| crystal | symmetry | case | theory | formation energy [eV] |
|---|---|---|---|---|
| HfTaC2 | No. 166 | point defect V_{Ta}^{×}, 28-atom supercell, elemental reference states | PET-OMat-S (machine-learned potential) | 5.72 |